Simulation summary

## tetragonal CrTaO4 (chromium tantalate) (space group No. 109), (110) facet, 7.0 Å film
PBEsol results
⟨d_NN⟩: 1.904 Å
height difference between the highest and lowest nuclei in the film: 6.586 Å
minimum distance between any two atoms: 1.859 Å

## rhombohedral TiHfCN (11-20) surface (space group No. 160), 9.5 Å film
PBEsol results
DOS within ~0.2 eV of E_F: 0.402 states/eV per atom

## orthorhombic ordered Sn0.125Si0.875 (010) surface (space group No. 35), 9.5 Å film, hydrogen-capped
PBEsol results
γ (relative to bulk and molecular H2): 0.376 J m⁻²

## InGa5Se3Te2S, 2D sheet
PBEsol results
remark: doubtful
ionization potential (IP): 5.52 eV

## Pb4SnS4Te (space group Cm), neutral O interstitial, 30-atom cell, from the pure elements
SCAN results
remark: doubtful: it includes the strain energy of another functional's geometry
ΔE_f: -0.73 eV

## hexagonal Na3Bi (space group P63/mmc), neutral Na vacancy (9-fold site), 24-atom cell
revPBE results
remark: doubtful: the moment doesn't fit the electron count, so bands are partly filled on this k-mesh
theoretical energy separation between the highest filled and lowest empty states: 0.000 eV

## tetragonal RbTlO (100) surface (space group No. 129), 5.1 Å film
HSE06@PBE results
theoretical electronic band gap: 1.96 eV

## defect chalcopyrite HgGa2Se4 (space group I-4), neutral Hg-on-Ga antisite (site 1 of 2), 35-atom cell, from the pure elements
r2SCAN+D4 results
remark: doubtful: it includes the strain energy of another functional's geometry
ΔE_f: 2.32 eV

## orthorhombic TiTa2Si6 (001) surface (space group No. 21), 13.2 Å film
PBE results
WF: 4.13 eV

## orthorhombic In2AlP2Sb (space group No. 44)
LDA results
V/N: 25.8 Å3/atom

## cubic Li2IrGa (110) surface (space group No. 216), 8.4 Å film
PBEsol results
E_surf: 1.23 J m⁻²

## ε-dititanium nitride (space group No. 136), neutral vacancy on the titanium sublattice (VTi), 24-atom cell, Ti-rich
r²SCAN results
ΔE_f: 3.84 eV

## Rb2MnS2 (space group Ibam)
r2SCAN+rVV10 results
remark: not the ground state
largest atomic spin magnetic moment: 4.218 Bohr magnetons

## monoclinic CdV2O6 (cadmium metavanadate) (space group No. 12)
PBEsol results
theoretical electronic band gap: 2.49 eV

## rhombohedral BaHfSbBi (space group No. 160), neutral barium antisite on the hafnium site (BaHf), 28-atom cell
PBEsol results
DOS within ~0.4 eV of E_F: 0.320 states/eV per atom

## monoclinic Sc3In2AlN6 (100) surface (space group No. 12), 13.5 Å film
PBE results
electron affinity χ: 2.36 eV